| crystal | space group | system | functional | remark | result |
|---|---|---|---|---|---|
| a-InGaZnO<sub>4</sub> cooled at a rate of 3 × 10¹² K/s | - | O atom (bonded to 1 In, 2 Ga and 1 Zn; 3.39 Å from the defect) at interstitial H (charge -1; as H on metal; nearest metals Ga at 1.7 Å, Zn at 1.9 Å, Ga at 2.4 Å, Ga at 2.6 Å and Ga at 3.2 Å) | HSE06 on r2SCAN geometries | such values missed their lab check; a learned potential made the glass; usually not the lowest form at this charge | quadrupole coupling C_Q of ¹⁷O -2.31 MHz |
| diamond cubic Si | Fd-3m | Mn on Si's site, charge -1, spin 2, about Cs symmetry, nucleus: Si with 4 Si at 2.33 to 2.36 Å, 3.89 Å from the atom with the most spin, mean of 2 alike | DD-PBE0 on HSE06 geometries | may be spin-contaminated; the isotropic part lacks core polarization | isotropic ²⁹Si hyperfine coupling a -6.00 MHz; axial ²⁹Si hyperfine coupling b (A∥ = a + 2b) -0.58 MHz |
| the aqueous equilibrium [Ga(H2O)6]³⁺ + N2H4 ⇌ [Ga(N2H5)(OH)(H2O)4]³⁺ + H2O | - | ligand, in any protonation state: hydrazine | PBE0-D3(BJ)/SMD//B3LYP-D4 with 12 explicit outer waters | the same calculation in ωB97M-V/SMD missed its lab check; the method's mean absolute error on like measurements is 2.2 log units | log10 of the binding constant at 25 °C 1.6 |
| W_Cu defect 1.0 Å beneath the Al-terminated (001) surface of θ-CuAl<sub>2</sub> | - | - | rev-vdW-DF2 | this method missed its lab check on pure metals | substitution energy (W taken from solid W, Cu returned to solid Cu) 1.28 eV; segregation energy (from the like site 3.5 Å deep, negative if this site is favored) -0.68 eV |
| beta-Si3N4 | P63/m | interstitial Rh, net spin 1 μB at charge +2 and 2 μB at charge +1 | HISS | a lower electronic state was found; such values missed their lab check | vertical emission energy if radiative (electron capture at charge +2) 4.71 eV; vertical photoionization energy (hole release from charge +2) 1.91 eV |
| gaseous AlCl(NEt2) | - | name: chloro(diethylamido)aluminium | ωB97M-V without VV10//ωB97X-D3(BJ) | not checked against measurements | mean static electronic polarizability 15.9 Å³ |
| gas-phase dissociative electron attachment e⁻ + GeMe(OMe) → Ge(OMe) + CH3⁻ | - | - | r2SCAN-D4//ωB97X-D3(BJ) | not checked against measurements | thermochemical threshold energy at 0 K 2.73 eV |
| W on Ta's site in amorphous Ta4N5 | - | mean over sites | DFT (r2SCAN) | not checked against measurements; a learned potential made the glass; some hops don't start from their lowest state; sites were chosen for an easy hop of the host's atom | binding energy to a neighbouring Ta vacancy (positive if they attract) -0.23 eV; barrier to hop into a neighbouring Ta vacancy 1.09 eV; activation energy of the vacancy hop relative to Ta's own (barrier difference less binding) 0.41 eV |
| amorphous SiO2 with 4.1 OH per nm² | - | reaction O-H* + (O)2Si(OEt)2* → (O)3Si(OEt)* + EtOH (later ligand exchange; following O-H* + Si(OEt)4 → O-Si(OEt)3* + EtOH and then O-H* + O-Si(OEt)3* → (O)2Si(OEt)2* + EtOH; the grafted Si is bonded to two O of the surface), 1.45 nm² cell | rev-vdW-DF2//r2SCAN+rVV10 | not checked against measurements; one patch of a glass that a learned potential made | reaction energy (to the separated products, at the best site found) 1.46 eV |
| the aqueous cleavage of the V-O bond of VO(OH)2-OVO(OH)2 (a cluster model of V2O5) by HF with H3O⁺ | - | 3 further explicit waters, etchant at 1 mol/L, its parts already together, a path on which the metal first binds the new group | PBE0-D3(BJ)/SMD//B3LYP-D4 | this method missed its lab check; the change with temperature is unreliable; the metal has fewer neighbors than in many solids, so may react far more easily than its film; the metal may hold too few waters; ωB97M-V's barriers on metals are below measured ones; forms with a further bridge, which can be much lower, were left out | log10 of the Eyring rate per bond in s⁻¹ (80 °C, 1 mol/L of preassociated etchant) 3.8 |
| gas-phase dissociation SiCl3(NEtMe)⁻ → SiCl3⁻ + NEtMe | - | - | ωB97M-V//ωB97X-D3(BJ) | not checked against measurements | dissociation energy at 0 K 1.36 eV |
| wurtzite GaN | - | Ge dopant on a Ga site, charge +1, atom: N with 1 Ge at 1.88 Å and 3 Ga at 1.99 to 2.00 Å, 1.9 Å from the defect | r2SCAN ΔSCF | such values missed their lab check | core-level N 1s binding-energy shift (relative to the perfect crystal) 0.94 eV; initial-state part of the N 1s shift (relative to the perfect crystal) 0.97 eV; final-state (screening) part of the N 1s shift (relative to the perfect crystal) -0.03 eV |
| c-In<sub>2</sub>O<sub>3</sub> | - | Al dopant on an In site, Wyckoff 8a site, 6-fold coordinated by O, mean neighbour distance 2.18 Å | DD-RSH-CAM | the carriers may be the host's own; a charge may not be stable; the host's gap may be too wide | transition level above valence band (+2/0) 1.43 eV; transition level below conduction band (+2/0) 2.24 eV |
| calcium and titanium co-doped GaN, hexagonal BN-like polymorph with planarity enforced, 8.33% and 8.33% of cation sites respectively | - | zero stress, one Ga<sub>40</sub>Ca<sub>4</sub>Ti<sub>4</sub>N<sub>48</sub> special quasirandom structure (SQS) | DFT-PBEsol | not checked against measurements | lattice constant a 3.386 Å; lattice constant c 4.621 Å |
| bare RuAl(110) | - | I atom (in I3Ti; bonded to Ti, and to Al and 2 Ru of the surface) of reacted TiI4 (split into I3Ti (on Al and Ru) and I (on Al and Ru)), coverage 1.00 per nm² | RPBE ΔSCF on r2SCAN+rVV10 geometries | not checked against measurements; other products may be lower | core-level I 3d5/2 binding-energy shift (relative to I bonded to Ti in gaseous titanium tetraiodide, after adding the adsorbate-free surface's work function) -1.59 eV |
| elementary step cyclo[CCCH<sub>2</sub>CH<sub>2</sub>CCCH<sub>2</sub>CH]* → cyclo[CCCH<sub>2</sub>CH<sub>2</sub>CCCHCH]* + H* on the Ru(0001) surface | - | - | harmonic transition-state theory on r2SCAN+rVV10//rev-vdW-DF2 | the same calculation in rev-vdW-DF2 missed its lab check on barriers | log10 of the forward rate constant in s⁻¹ (200 °C) 7.8; log10 of the forward rate constant in s⁻¹ (300 °C) 8.8; log10 of the forward rate constant in s⁻¹ (400 °C) 9.5; log10 of the backward rate constant in s⁻¹ (300 °C, per site at unit coverages) 4.9 |
| L12 NbRu<sub>3</sub> | - | (110)-oriented single crystal, current direction [001], completely diffuse boundary scattering at the surfaces | r2SCAN + a Boltzmann size-effect model | not checked against measurements; its bulk resistivity comes from a calculation that missed its lab check | thin-film resistivity at 295 K (5 nm thick) 18.0 μΩ cm; thin-film resistivity at 295 K (10 nm thick) 15.4 μΩ cm; thin-film resistivity at 295 K (20 nm thick) 14.1 μΩ cm |
| GaAs(110), with one OH on each top Ga and one H on each top As | - | etch step *Ga + *AsH2 + HF(g) → *Ga-F + AsH3(g) (HF turning AsH2 into AsH3; once the site has reacted with 1 HF), 1.35 nm² cell | r2SCAN+rVV10 | not checked against measurements; a surface atom is also pulled from its site; includes a rearrangement after desorption; the surface is metastable, as it has a lower form | desorption energy of the gaseous product -0.33 eV |
| zinc blende AlN | - | σ = 0 | DFT-PBEsol | - | lattice constant a 4.377 Å |
| the aqueous cleavage of the Si-Si bond of SiH2(OH)-SiH2OH (a cluster model of silicon) by F⁻ | - | 3 further explicit waters, etchant at 1 mol/L, associative path | PBE0-D3(BJ)/SMD//B3LYP-D4 | this method missed its lab check; the change with temperature is unreliable | log10 of the Eyring rate per bond in s⁻¹ (80 °C, 1 mol/L of etchant) 1.2 |
| isolated neutral Ne–Y diatomic system | - | most stable electronic state found, plus sign indicates excess positive charge on the Y side | scalar-relativistic r2SCAN | - | dipole moment (1.8 Å apart) -1.96 D; dipole moment (2 Å apart) -2.31 D; dipole moment (2.2 Å apart) -1.74 D; dipole moment (2.4 Å apart) -1.53 D; dipole moment (2.6 Å apart) -1.30 D; dipole moment (2.8 Å apart) -1.05 D |
| an adlayer of atomic Ni on Ni-terminated δ-Ni2Si(100) (axes b < a < c) | - | 1.05 nm² cell | rev-vdW-DF2 | lies above a mixture of thinner and denser layers in rev-vdW-DF2 | work function (7.6 per nm²) 4.82 eV; mean Bader charge per adsorbate (7.6 per nm²) -0.15 e; work function (11.5 per nm²) 4.88 eV; mean Bader charge per adsorbate (11.5 per nm²) -0.13 e; work function (13.4 per nm²) 4.96 eV; mean Bader charge per adsorbate (13.4 per nm²) -0.12 e |
| H<sub>2</sub>S on clean monoclinic HfO<sub>2</sub>(-111) | - | molecular adsorption, coverage 0.76 nm⁻² | r2SCAN+rVV10 | at best metastable, as a reacted form is lower in r2SCAN+rVV10 | shortest bond from adsorbate S to surface Hf 2.80 Å; shortest hydrogen bond (S-H···O, from the adsorbate's H to the acceptor) 1.79 Å; largest change in S-H bond length on adsorption 0.051 Å |
| the gas-phase dissociative electron attachment e⁻ + Si(SiH3)3 → Si(SiH3)2⁻ + SiH3 | - | - | B2GP-PLYP-D3(BJ)//ωB97X-D3(BJ) | not checked against measurements | thermochemical threshold energy at 0 K 0.72 eV |
| amorphous Ga2O3 | - | O atom (bonded to 3 Ga; 2.86 Å from the defect) at interstitial H (charge -1; as H on metal; nearest metals Ga at 1.5 Å, Ga at 2.9 Å, Ga at 2.9 Å, Ga at 3.0 Å and Ga at 3.0 Å) | LAK on r2SCAN geometries | such values missed their lab check; a learned potential made the glass; usually not the lowest form at this charge; includes a lasting rearrangement of the glass | quadrupole coupling C_Q of ¹⁷O 3.60 MHz |
| reaction Si2* → 2 Si* on Si-terminated MnP-type RhSi(011) (axes b < a < c) | - | - | r2SCAN+rVV10//rev-vdW-DF2 | the same calculation in rev-vdW-DF2 missed its lab check | activation barrier from the adsorbed reactant 0.12 eV |
| gas-phase dissociation Hf(OMe)4(NHMe2)⁺ (in loosely held pieces) → Hf(OMe)3(NHMe2) + OCH3⁺ (rearranged) | - | - | ωB97M-V//ωB97X-D3(BJ) | not checked against measurements; DFT may falsely share the charge between the ion's pieces | dissociation energy at 0 K 4.48 eV |
| decomposition of adsorbed SiF<sub>2</sub>CH<sub>3</sub> to adsorbed CH<sub>3</sub> and adsorbed SiF<sub>2</sub> on the W(110) surface | - | - | harmonic transition-state theory on RPBE//rev-vdW-DF2 | - | log10 of the forward rate constant in s⁻¹ (200 °C) 4.2; log10 of the forward rate constant in s⁻¹ (300 °C) 5.6; log10 of the forward rate constant in s⁻¹ (400 °C) 6.6; log10 of the backward rate constant in s⁻¹ (300 °C, per site at unit coverages) 4.8 |
| the asymmetric 61.9° grain boundary (1 -5 5)/(-7 -1 1) (Σ17) in fcc Ir | - | - | LAK + Landauer transport | the same calculation in r2SCAN missed its lab check | specific resistance 0.508 fΩ m²; mean electron reflection probability (incident from the (1 -5 5) grain) 49.8 %; mean electron reflection probability (incident from the (-7 -1 1) grain) 50.7 %; Landauer conductance per area 0.9900 ×10¹⁵ S/m² |
| the reaction Ti(CH3CH(CH3)O)3(NH)* → Ti(CH3CH(CH3)O)3* + NH* on N/Ti-terminated TiN(100) | - | - | RPBE//rev-vdW-DF2 | - | activation barrier from the adsorbed reactant 2.00 eV |
| second transition state in the aqueous cleavage of the Si-O bond of SiF2-O in the ring SiF2O(SiH2O)3 (a cluster model of SiO2) by HF | - | 3 further explicit waters, etchant at 1 mol/L, associative path; at this point: Si-O forms | ωB97M-V/SMD//B3LYP-D4 | - | Si-O Wiberg bond order (bond to the leaving group) 0.64; intrinsic atomic orbital charge on the central Si 1.98 e; intrinsic atomic orbital charge on the leaving O -1.01 e; Si-O Wiberg bond order (forming bond) 0.05 |
| amorphous phase of In-Ga-Zn-O with 1:4:1 cation stoichiometry | - | In atom (neighbours O at 2.05, 2.11, 2.15, 2.19 and 2.20 Å; nearest metal Ga at 2.81 Å; 2.18 Å from the defect) at an O vacancy (charge +1; the missing O was bonded to 1 In and 2 Ga; nearest metals Ga at 1.7 Å, In at 2.2 Å, Ga at 2.7 Å, In at 3.4 Å and Ga at 3.4 Å) | HSE06 on r2SCAN geometries | a learned potential made the glass; this form is never the stable one in HSE06 | net s spin on the atom (in its PAW sphere) 0.024 electrons; net p spin on the atom (in its PAW sphere) 0.018 electrons; net d spin on the atom (in its PAW sphere) 0.007 electrons |